First-principles data

When Tl3IBrF in P21/m is calculated with HSE06 hybrid DFT, the calculated band gap is 3.2 eV.
When Sn3V12P in Pmmm is calculated with r2SCAN meta-GGA, the product of resistivity and electron mean free path along the least favourable axis is 32.0 ×10⁻¹⁶ Ω m².
We ran r2SCAN meta-GGA on AmLaRa2O6 in I4/m and found that its ΔHf is -3.1 eV/atom.
When YAg2NaCl6 in R3 is calculated with r²SCAN+rVV10, the distance between the nearest yttrium and chlorine atoms is 2.63 Å, the distance between the nearest silver and chlorine atoms is 2.65 Å and the distance between the nearest sodium and chlorine atoms is 2.71 Å.